Computed values

We ran MACE-MPA-0 (machine-learned potential) on OsCu5 (Cmmm) and found that its G_VRH is 54.51 GPa, its Young's modulus (Voigt–Reuss–Hill average) is 147.3 GPa, its isotropic Poisson ratio (VRH) is 0.352, its longitudinal wave speed cL in a polycrystal is 4.590 km s⁻¹, its polycrystalline shear wave velocity is 2.196 km s⁻¹ and its θD from elastic constants is 317.3 K.

When Sc3Co6CdIn2 (C2/m) is calculated with r2SCAN+rVV10, the mean atomic volume is 14.4 Å^3/atom.